Compound; Space group; Functional; Calculated least direct gap [eV]
orthorhombic La2CoO4; No. 64; HSE; 3.07